Computed values

compound; space group; theory; result
K2CuAuI4; Fmm2; r2SCAN+rVV10; "density 4.76 g/cm³; cohesive energy 2.80 eV/atom"
LiLaPd2; Fm-3m; PBEsol; volume 19.7 Å³ per atom
CaPd2Sn; Fm-3m, No. 225; PBE; formation energy -0.69 eV per atom
CaC4O4; C2/c; r²SCAN; "density 2.25 g/cm³; cohesive energy 6.11 eV/atom"